{"compound": "SiF3N(CH3)2 on Si-terminated CoSi2(111)", "method": "r2SCAN+rVV10//rev-vdW-DF2", "remark": "the same calculation in rev-vdW-DF2 missed its lab check on binding energies", "adsorption Gibbs free energy ΔG_ads(T, p) at T = 200 °C and p = 10 Pa, harmonic approximation [eV]": 0.71, "adsorption Gibbs free energy ΔG_ads(T, p) at T = 300 °C and p = 10 Pa, harmonic approximation [eV]": 0.97, "adsorption Gibbs free energy ΔG_ads(T, p) at T = 400 °C and p = 10 Pa, harmonic approximation [eV]": 1.23}
{"compound": "C segregated at the Σ7 (321)[-111] symmetric tilt grain boundary in fcc Ir", "system": "substituted for Ir where the boundary is most open, one solute atom per 0.83 nm² of grain boundary", "method": "r2SCAN", "remark": "this method missed its lab check; the solute relaxes over 1 Å off that site", "energy change on moving the solute from an interstitial site in bulk Ir to the segregation site [eV]": -0.56}
{"compound": "adatom of Se on free-standing monolayer WSe2 (2H) under 2% biaxial compression", "method": "HSE06", "remark": "not checked against measurements", "binding energy of the free neutral atom to the sheet (positive if bound) [eV]": 0.91}
{"compound": "Ir atom inserted into amorphous TaB2", "system": "atom relaxed after insertion at the largest voids, unweighted mean over sites", "method": "PBEsol on r2SCAN geometries", "remark": "the same calculation in r2SCAN missed its lab check; a learned potential made the glass; other atoms move most in some hops; single hops understate the barrier to diffusion", "min Em (single hop) [eV]": 1.87, "transition-state solution energy for the easiest hop, relative to bulk iridium [eV]": 1.88}
{"compound": "Cu_3 on clean Si(100)-p(2×2) with buckled dimers", "system": "best structure from the search, no reaction with the substrate", "method": "r2SCAN+rVV10", "remark": "this method missed its lab check", "cluster binding energy per atom vs. separated adatoms on the surface (positive = bound) [eV]": 0.21, "E/atom above the bulk metal [eV]": 0.49, "per-atom atomisation energy of the adsorbed cluster into gas-phase atoms, leaving the clean slab [eV]": 3.65}
{"compound": "an isolated pair of neutral Na and Cs atoms", "system": "lowest electronic state found, the interaction energy over the bare nuclei's repulsion", "method": "scalar-relativistic r2SCAN", "remark": "not checked against measurements", "interatomic screening function at 1.2 Å separation": 0.00730, "interatomic screening function at 1.3 Å separation": 0.00574, "interatomic screening function at 1.4 Å separation": 0.00453, "interatomic screening function at 1.5 Å separation": 0.00357, "interatomic screening function at 1.6 Å separation": 0.00279, "interatomic screening function at 1.8 Å separation": 0.00168}
{"compound": "amorphous In-Zn oxide (In:Zn = 1:3)", "system": "Zn atom (bonded to 4 O; 2.35 Å from the defect) at interstitial H (charge -1; as a hydroxyl; nearest metals Zn at 2.3 Å, Zn at 2.3 Å, Zn at 2.4 Å, Zn at 2.5 Å and Zn at 2.7 Å)", "method": "r2SCAN", "remark": "not checked against measurements; a learned potential made the glass; it may ionize in a larger cell; metals trap two of the electrons, and in HSE06 such forms are almost never as stable as charge +1; includes a lasting rearrangement of the glass; without the cell's charged background, about 0.2 eV higher per unit of positive charge; with the core hole its sign may differ", "Zn 1s XPS binding energy shift (initial-state approximation) referenced to the mean of all Zn sites in the defect-free film [eV]": -0.10, "initial-state Zn 1s core-level shift (CLS) from the same atom's binding energy in the pristine structure [eV]": -0.01}
{"compound": "OH-terminated β-Ga2O3(010) with 5.8 terminal and 5.8 bridging hydroxyls per nm²", "system": "O atom (in GaHO; bonded to H and Ga) of the adsorbed product of the step (O)2GaEt* + H2O → (O)2Ga(OH)* + C2H6 (earlier: GaEt3 binds at O-H and loses Et as C2H6, then the grafted group loses Et as C2H6 to another O-H), adsorbate coverage of 0.73 per nm²", "method": "r2SCAN ΔSCF on r2SCAN+rVV10 geometries", "remark": "its lab check passed, but had no case like this; the product may have lower forms", "O 1s binding energy (referenced to the vacuum level of the adsorbate-free surface, calibrated to one measured line) [eV]": 536.13, "XPS chemical shift of O 1s from the substrate component [eV]": 0.39, "O 1s BE shift from the substrate line (initial-state part only) [eV]": -1.00, "relaxation contribution to the O 1s chemical shift with respect to the substrate peak [eV]": 1.39}
{"compound": "Ir(C2H4) adsorbate on IrSi(011) with Si termination, indexed with axes b < a < c", "method": "rev-vdW-DF2", "remark": "this method missed its lab check", "E_form (ref. Ir(s), CH4(g), H2(g)) [eV]": 1.75}
{"compound": "amorphous In-Ga-Zn oxide (In:Ga:Zn = 2:3:1)", "system": "In atom (with a share of the trapped electrons; neighbours O at 2.12, 2.15, 2.23 and 2.42 Å; nearest metal In at 2.95 Å; 1.82 Å from the defect) at an O vacancy holding one H (charge -1; as H on metal; the missing O was bonded to 2 In, 1 Ga and 1 Zn; nearest metals In at 1.5 Å, In at 1.8 Å, In at 2.6 Å, In at 2.8 Å and Ga at 3.4 Å)", "method": "LAK on r2SCAN geometries", "remark": "such values missed their lab check, which had only other elements; a learned potential made the glass; metals trap two of the electrons, and in HSE06 such forms are almost never as stable as charge +1", "¹¹⁵In C_Q [MHz]": 238, "quadrupole asymmetry parameter η": 0.66}
{"compound": "cubic Nb", "space_group": "Im-3m, cubic", "system": "Co(i)", "method": "RPBE on r2SCAN geometries", "remark": "not checked against measurements", "E_sol(Co) vs. bulk Co [eV]": 1.97}
{"compound": "hexagonal La2O3", "system": "Cr(La)", "method": "HSE06", "remark": "a charge may not be stable; this method missed its lab check on levels", "full width at half maximum of the emission band at 300 K for hole capture at charge 0 [eV]": 0.83}
{"compound": "amorphous SiO2 surface with an OH density of 4.1 nm⁻²", "system": "reaction O-H* + O-ZrCl3* → (O)2ZrCl2* + HCl (later ligand exchange; following O-H* + ZrCl4 → O-ZrCl3* + HCl; the grafted Zr is bonded to one O and one OH of the surface), 1.45 nm² surface cell", "method": "RPBE//r2SCAN+rVV10", "remark": "r2SCAN+rVV10 missed its lab check on barriers; a higher saddle may lie on the way; one patch of a glass that a learned potential made; the saddle may be that of another motion", "reaction barrier [eV]": 0.32, "reverse activation barrier measured from the adsorbed final state [eV]": 0.00, "effective energy barrier including the desorption step (largest climb from any state to any later state) [eV]": 0.32}
{"compound": "amorphous InGaZnO4 (cooled at 270 K/ps)", "system": "Ga atom (bonded to 4 O at 1.77 to 1.92 Å), defect-free, quenched sample 5", "method": "r2SCAN", "remark": "such values missed their lab check; a learned potential made the glass", "nuclear quadrupole coupling constant C_Q of ⁷¹Ga [MHz]": 28.2, "quadrupole asymmetry parameter η": 0.55}
{"compound": "intermediate of the gas-phase protolysis Pt(CH3)3Cp + HCl → Pt(CH3)2CpCl + CH4", "system": "S = 0, reacting bonds present: only the original Pt-C and the newly formed H-C", "method": "r2SCAN-D4//ωB97X-D3(BJ)", "remark": "not checked against measurements", "relative enthalpy at 298 K (vs. separated reactants) [kJ/mol]": 113.6}
{"compound": "gas-phase reaction SnH3(iPr) → SnH4 + propene", "method": "ωB97M-V//PBE0-D3(BJ)", "remark": "not checked against measurements", "molar enthalpy of reaction, Δ_rH_m, at 298 K [kJ/mol]": 88.8, "ΔG (298 K, 1 bar) [kJ/mol]": 47, "ΔG (500 K, 1 bar) [kJ/mol]": 18, "ΔG (700 K, 1 bar) [kJ/mol]": -10}
{"compound": "4H-SiC", "space_group": "P6_3mc, hexagonal", "system": "Be(C), quasi-cubic (k) C site, total magnetic moment 0 μB for q = +2 and 1 μB for q = +1, metastable configuration for q = +1", "method": "HISS + one-dimensional multiphonon theory with HSE06 coupling", "remark": "it has rearranged away from the named sites; one charge is never the lowest (negative U); from an extrapolated curve; other routes probably dominate; such values missed their lab check badly, and real capture can be far faster", "electron capture cross section by direct multiphonon emission at 300 K for the defect in charge state +2 [cm²]": 1e-21}
{"compound": "monoclinic HfO2", "space_group": "P2_1/c, monoclinic", "system": "Si(Hf), spin magnetic moments of 1 and 0 μB in charge states +1 and 0, respectively", "method": "HISS", "mass-weighted structural difference ΔQ = (Σ mi ΔR_i²)^½ between charge states +1 and 0 [amu^½ Å]": 3.44, "maximum atomic displacement between charge states +1 and 0 [Å]": 0.27}
{"compound": "oxidative addition IrCl(CO)2(g) + Si2H6(g) → Ir(SiH3)2Cl(CO)2(g)", "method": "ωB97M-V//ωB97X-D3(BJ)", "remark": "this method missed its lab check on transition metals' reaction enthalpies", "H(products) − H(reactants) at 298 K [kJ/mol]": -171.6, "Gibbs free energy of the products relative to the reactants at 100 °C and 1 bar [kJ/mol]": -104.5, "Gibbs free energy of the products relative to the reactants at 200 °C and 1 bar [kJ/mol]": -85.9, "Gibbs free energy of the products relative to the reactants at 300 °C and 1 bar [kJ/mol]": -67.4, "Gibbs free energy of the products relative to the reactants at 400 °C and 1 bar [kJ/mol]": -48.9}
{"compound": "pair of neutral Sb and Ta atoms in vacuum", "system": "best candidate found for the electronic ground state", "method": "scalar-relativistic r2SCAN", "HOMO energy at 0.9 Å [eV]": -5.33, "HOMO energy at 1 Å [eV]": -4.74, "HOMO energy at 1.1 Å [eV]": -4.94, "HOMO energy at 1.2 Å [eV]": -4.47, "HOMO energy at 1.3 Å [eV]": -4.37, "HOMO energy at 1.4 Å [eV]": -4.35}
{"compound": "amorphous indium gallium zinc oxide with an atomic ratio of In:Ga:Zn = 3:1:2", "system": "In atom (bonded to 6 O; 3.47 Å from the defect) at interstitial H (charge -1; as H on metal; nearest metals Zn at 1.8 Å, In at 1.8 Å, Ga at 2.3 Å, Zn at 2.6 Å and In at 3.5 Å)", "method": "r2SCAN", "remark": "such values missed their lab check, which had only other elements; a learned potential made the glass; usually not the lowest form at this charge", "¹¹⁵In C_Q [MHz]": 220, "quadrupole asymmetry parameter η": 0.29}
{"compound": "wurtzite AlN", "space_group": "P6_3mc, hexagonal", "system": "Si(N), charge +1, spin 1, about Cs symmetry, nucleus: N with 4 Al at 1.88 to 1.91 Å, 3.25 Å from the atom with the most spin", "method": "HSE06", "isotropic ¹⁴N hfcc [MHz]": 3.64, "nitrogen-14 anisotropic hyperfine parameter (A∥ − a)/2 [MHz]": 1.10, "¹⁴N nuclear quadrupole coupling constant [MHz]": 0.34, "η": 0.01, "N↑ − N↓ in the atom's Voronoi cell [electrons]": 0.042, "integrated s spin density inside the atomic PAW sphere [electrons]": 0.003}
{"compound": "aqueous cleavage of the In-O bond of In(OH)2(H2O)-OZn(OH)(H2O)2 (a cluster model of an oxide of In, Ga, Zn or Sn, such as IGZO or ITO) by F⁻", "system": "explicit solvation by 3 extra H2O, etchant conc. 1 M, alternate mechanism to the lowest found, via initial addition of the new ligand to the metal", "method": "LC-ωPBE-D3(BJ)/SMD//B3LYP-D4", "remark": "this method missed its lab check; rough, as a constrained structure stands in for a saddle; the metal has fewer neighbors than in many solids, so may react far more easily than its film; the metal may hold too few waters; ωB97M-V's barriers on metals are below measured ones; forms with a further bridge, which can be much lower, were left out", "Gibbs free energy barrier at 25 °C (largest rise from the reactants or any preceding minimum) [kJ/mol]": 46.1}
{"compound": "triclinic RuP3", "space_group": "P-1, triclinic", "method": "r2SCAN+rVV10//rev-vdW-DF2", "remark": "not checked against measurements", "ΔGf at T = 200 °C (harmonic, reference states: solid Ru, black P) [eV atom⁻¹]": -0.583, "ΔGf at T = 300 °C (harmonic, reference states: solid Ru, black P) [eV atom⁻¹]": -0.577, "ΔGf at T = 400 °C (harmonic, reference states: solid Ru, black P) [eV atom⁻¹]": -0.570}
{"compound": "W(110) with 0.9×10¹⁴ cm⁻² Br adsorbed on the terrace", "system": "etch step *W + *Br → WBr(g) (the W is an adatom, and takes Br from the terrace), 1.13 nm² surface cell", "method": "r2SCAN+rVV10", "remark": "not checked against measurements", "E_rxn to the adsorbed product state [eV]": 0.36, "ΔE_reaction (product adsorbed, most stable form found) [eV]": 0.19}
{"compound": "gas-phase dissociation Co(CO)(NO)(CNMe)⁻ → Co(CO)(NO) + CNMe⁻ (as loosely held pieces)", "system": "CNMe: methyl isocyanide", "method": "ωB97M-V//ωB97X-D3(BJ)", "remark": "not checked against measurements; the double hybrid and the other functionals disagree; spin-contaminated", "0 K dissociation energy [eV]": 2.67}
{"compound": "an adlayer of NH2 on Si/Ti-terminated C54-TiSi2(131) (axes a < b < c)", "system": "1.11 nm² cell", "method": "r2SCAN+rVV10//rev-vdW-DF2", "remark": "not checked against measurements; at best metastable in rev-vdW-DF2; lies above a mixture of thinner and denser layers in rev-vdW-DF2", "average formation energy per adsorbate at a coverage of 13.6 nm⁻², relative to gas-phase NH3 and H2 [eV]": -0.33}
{"compound": "(100) 180° DW in polar Pca21-phase ZrO2", "system": "tetragonal mode keeps its sign, polar-layer registry maintained, lattice strain of -1.5% in a and 0% in b, normal to the polar direction", "method": "r2SCAN+rVV10", "remark": "not checked against measurements", "DW energy [mJ/m²]": 208.1, "wall-migration barrier for the entire wall advancing one step, each O staying in its own cation tetrahedron [mJ/m²]": 53.0, "ΔP across the wall (O staying in its cation tetrahedron) [μC cm⁻²]": 112.0, "expansion normal to the domain wall [pm]": 1}
{"compound": "amorphous indium gallium zinc oxide with an atomic ratio of In:Ga:Zn = 1:3:6", "system": "Zn atom (bonded to 4 O at 1.92 to 2.03 Å), melt-quench model no. 4, without defects", "method": "r2SCAN", "remark": "such values missed their lab check; a learned potential made the glass", "nuclear quadrupole coupling constant C_Q of ⁶⁷Zn [MHz]": 15.8, "quadrupole asymmetry parameter η": 0.81}
{"compound": "GaAs", "space_group": "F-43m, cubic", "system": "ordered alloy with Zn substituting for 1 of 8 Ga atoms, Ga7ZnAs8 (F-43m), uncharged cell, stretched in the [111] direction with all other strains free to relax", "method": "r2SCAN", "stored elastic energy at 1% elongation [meV per atom]": 0.8, "stored elastic energy at 2.5% elongation [meV per atom]": 4.9, "stored elastic energy at 5% elongation [meV per atom]": 19.5, "stored elastic energy at 7.5% elongation [meV per atom]": 43.2, "stored elastic energy at 10% elongation [meV per atom]": 75.2, "stored elastic energy at 12.5% elongation [meV per atom]": 114.0}
{"compound": "third saddle point on the path by which H3PO4 cleaves the Si–N bond of the silicon nitride model compound Si(NH2)3-NHSi(NH2)3 in water", "system": "3 further explicit waters, etchant at 1 mol/L, associative path; at this point: Si-N breaks", "method": "B3LYP-D4/C-PCM", "Si–N(leaving group) distance [Å]": 2.667, "abs(ν_imag) [cm⁻¹]": 94}
{"compound": "amorphous Cu50Zr50 with one Zr atom replaced by Cu", "system": "arithmetic mean over sites", "method": "r2SCAN", "remark": "a learned potential made the glass", "QB(Cu) [e]": -0.47, "Cu Bader volume [Å3]": 16.5, "μ(Cu) [μ_B]": 0.0, "d_min(Cu–X), X = any neighbouring atom [Å]": 2.58}